Computed values

formula & space group & system & theory & remark & result \\
\hline
MgZnSn4O10 & Amm2 & +2% biaxial strain in the (001) plane & r2SCAN & doubtful & hole mass (harmonic mean over directions) 1.674 m_e \\
WMoSe$_4$ & Pmmn & uniaxial strain ε = -1.5% along [001] & PBE+D3(BJ) & - & volume 20 Å³ per atom \\
WNiSi4 & C2/m & - & PBE & - & density 6.822 g/cm³; mean distance to the nearest neighbour 2.375 Å; lattice constant a 12.89 Å; lattice constant b 3.529 Å; lattice constant c 7.597 Å; β of the conventional cell 90.32 ° \\
Ba$_2$HfPbO$_6$ & P4/mmm & - & PBEsol & - & volume 15 Å³ per atom \\